First-principles data

Formula, Space group, Theory, Enthalpy of mixing ΔH_mix from the F-43m end members CdTe and CdS [meV per atom]
Cd4Te3S, P-43m, PBE, 25.21